DFT results

r2SCAN run on Hf2CdN (space group Cmcm) finished: crystallographic density Dx = 12.26 g/cc, E_hull (compound itself excluded from the hull) = 21 meV atom⁻¹, energy of cohesion = 5.65 eV per atom, density of states at the Fermi energy = 0.39 per eV per atom
r²SCAN+U run on orthorhombic sodium manganese dioxide finished: magnetic moment = 0.00 μB/atom
r2SCAN run on NbSi (space group Cmcm), (112) surface finished: work function Φ = 4.14 eV
r²SCAN+U run on V5W3O20 (space group P1) finished: crystallographic density Dx = 5.27 g/cc, E_hull (compound itself excluded from the hull) = 26 meV atom⁻¹; vs experiment: V5W3O20 (monoclinic, R-Nb2O5 type, C2/m): density 5.21 g/cm³ (X-ray density)
r²SCAN+rVV10 run on potassium metavanadate (space group Pbcm) finished: magnetic moment = 0.00 μB/atom
r2SCAN run on Cd15CrSi16N32 (space group P1) finished: crystallographic density Dx = 5.81 g/cc, E_hull (compound itself excluded from the hull) = 44 meV atom⁻¹, energy of cohesion = 4.60 eV per atom
HSE06 run on Ba5InIr4O18 (space group P1) finished: calculated smallest direct band-gap energy Eg,dir = 1.67 eV
a learned potential, on slabs that it relaxed and DFT didn't run on Ti15SiO32 (space group P1) finished: Wulff-averaged surface energy from slabs optimized by a machine learning interatomic potential without DFT relaxation = 1.30 J/m², surface area share of the dominant form in the equilibrium morphology (slabs relaxed by ML potential, not DFT) = 16 %, flatness of the Wulff polyhedron based on surface slabs relaxed only with a machine-learned force field = 1.15, equilibrium crystal shape (ECS) elongation from MLFF-relaxed slabs without DFT relaxation = 1.12, sphericity Ψ of the Wulff construction from slabs optimized with a machine-learned interatomic potential and not with DFT = 0.928
r²SCAN+rVV10 run on Cd5TeSe4(110) surface (space group Imm2) finished: γ_surf = 0.59 J/m²
r2SCAN run on Zr4GeN2(130) surface (space group Cmcm) (remark: on (130), next to Zr) finished: kinetic barrier to dissociation of surface-bound H2O with the r2SCAN meta-GGA = 0.14 eV, r2SCAN dissociative adsorption energy of H2O (adjacent fragments) = -2.91 eV, ETS for H2O dissociation in r2SCAN = -0.716 eV
r²SCAN+rVV10 run on Bi3Se4 (space group R-3m) finished: calculated band gap = 0.00 eV
PBEsol run on SrCaCrNbO6 (space group Pc) finished: shear modulus = 95 GPa, Young modulus = 243 GPa
r2SCAN run on Y3Co2Ge4 (space group C2/m) finished: max. atomic moment = 1.21 Bohr magnetons, saturation magnetisation μ_0M_s = 0.00 T, absolute spin polarisation at the Fermi level = 0.00 %, ferromagnetic stabilization energy relative to the lowest competing magnetic order = -20 meV per magnetic atom
r2SCAN run on SrPd2Ga2 (space group P4/nmm) finished: calculated band gap = 0.00 eV
HSE06 run on LiCd2InS4 (space group Cm) finished: magnetic moment = 0.00 μB/atom
HSEsol run on La3GaOS5 (space group Pnma) finished: magnetic moment = 0.00 μB/atom
r2SCAN run on Mg3HfRh4(113) surface (space group P4/mmm) finished: γ_surf = 1.95 J/m²
r2SCAN run on Cd5Te4Se (space group P3m1) finished: magnetic moment = 0.00 μB/atom
r2SCAN run on GdNiRh (space group Imma) finished: formation energy per atom = -0.57 eV per atom
r²SCAN+rVV10 run on AuIn31Te16Se32 (space group Cm) finished: max. atomic moment = 0.31 Bohr magnetons, saturation magnetisation μ_0M_s = 0.00 T, ferromagnetic stabilization energy relative to the lowest competing magnetic order = -3 meV per magnetic atom
r2SCAN run on AuIn (space group Pnma) finished: crystallographic density Dx = 12.18 g/cc, E_hull (compound itself excluded from the hull) = 16 meV atom⁻¹, energy of cohesion = 3.18 eV per atom, density of states at the Fermi energy = 0.28 per eV per atom
r2SCAN run on Mn3Al5(116) surface (space group I4/mmm) finished: γ_surf = 1.49 J/m²
r²SCAN+rVV10 run on SrNi2Sb2 (space group I4/mmm) finished: magnetic moment = 0.00 μB/atom
PBEsol run on BeGa2S4 (space group I-42m) finished: B0 = 59 GPa
r2SCAN run on Ir8SiAs23 (space group Pm) finished: cell volume per atom = 19.2 Å³/atom
HSE06 run on KCa2LaF8 (space group I4/mmm) finished: calculated smallest direct band-gap energy Eg,dir = 8.94 eV, crystallographic density Dx = 3.71 g/cc, E_hull (compound itself excluded from the hull) = 31 meV atom⁻¹
r2SCAN run on NdMn2Si2(103) surface (space group I4/mmm) finished: work function Φ = 3.74 eV
r²SCAN+DMFT at 600 K run on orthorhombic ErVO3, double counting: following, kelvin: 600 (remark: 4f levels left out) finished: spectral weight on magnetic ions normalised to the total at the poorer edge of the DMFT energy gap, assigned 0 if there is no gap or a broad band sets it = 83 %
r2SCAN run on SrAg2Au4 (space group I4/mmm) finished: formation energy per atom = -0.39 eV per atom
HSE06 with spin-orbit coupling where it matters, over all directions run on clinopyroxene CaZnGe2O6 (space group C2/c) finished: effective mass of electrons = 0.37 m₀
r²SCAN+U run on Ni5ZrO4(BO3)2 (space group Pnma) finished: minimum directional electron effective mass = 2.94 m₀, interband spacing to the next-higher band at the electron band edge = 0.14 eV, closest approach in energy of the next band to the lowest conduction band in the vicinity of the CBM = 0.00 eV, absolute CBM offset between spin channels = 0.00 eV, effective hole mass mh* along the direction of smallest mass = 2.39 m₀, effective hole mass mh* along the direction of largest mass = 36.98 m₀
r²SCAN+rVV10 run on sulvanite-type copper vanadium telluride (space group P-43m), neutral Vac_Cu finished: vacancy-induced Δμ_tot = 0.00 Bohr magnetons